First-principles data

| Crystal | Space group | Case | Method | Remark | E_form (EF at midgap) [eV] |
|---|---|---|---|---|---|
| CuMg2InS4 | I-42m | Mg on Cu's site, in the growth that favours it most | r2SCAN with HSE06 band edges | further charges may be stable | -0.02 |
| hexagonal CdS (cadmium sulfide) | P63mc, #186 | O on the S site (O_S), under growth conditions most conducive to the defect, on the 2a site at (0, 0, 0.13) | r2SCAN+rVV10 with HSE06 band edges | - | 0.50 |
| antiperovskite Mg3BiN | - | C on the N site (C_N), Δμ at the growth limit of lowest defect ΔHf | r2SCAN with HSE06 band edges | - | 0.78 |
| cubic MgS (magnesium sulfide) | F-43m, #216 | S vacancy defect (Vac_S), Δμ at the growth limit of lowest defect ΔHf | r2SCAN with HSE06 band edges | - | 1.33 |